Simulation summary

| compound | symmetry | functional | V/N [Å³ per atom] |
|---|---|---|---|
| In5Ga3Se7S | #156 | PET-MAD-S 1.6+D3(BJ) (machine-learned potential) | 27 |